{"formula": "NbS2Br2", "sg": "C2/m", "xc": "r²SCAN+rVV10", "minimum S–S interatomic distance [Å]": 2.01, "dNN(Nb–S) [Å]": 2.48, "dNN(Nb–Br) [Å]": 2.73}